aurostibite (AuSb2), (001) slab, 13.3 Å film / DFT-PBEsol / average nearest-neighbor distance: 2.727 Å / film thickness (nucleus to nucleus): 11.56 Å / shortest interatomic distance d_min: 2.704 Å